Q: What does r2SCAN molecular dynamics give for the recoil ejection of HfF from the surface of fluorinated m-HfO₂(001) (7.6 bridging F nm⁻²), further modified with 0.9 nm⁻² of O each replaced by 2 F (outward normal recoil of the entire HfF group, E = 16.03 eV (3 Hf-O + 3 Hf-F bonds to the substrate, Hf depth 1.70 Å from the topmost atom), 1.06 nm² lateral cell, 0 K, 1 trajectory, ejected fragment = kicked atoms + ligands carried along − any that split off) (remark: may be off, as the trajectory didn't conserve energy well)?
A: The E_kin,n of the outgoing fragment at 14.47 fs is 14.50 eV, the E_kin,n of the outgoing fragment at 26.7 fs is 12.53 eV, the E_kin,n of the outgoing fragment at 41.57 fs is 9.97 eV, the E_kin,n of the outgoing fragment at 59 fs is 7.00 eV, the E_kin,n of the outgoing fragment at 82.78 fs is 4.40 eV and the E_kin,n of the outgoing fragment at 107.59 fs is 2.76 eV.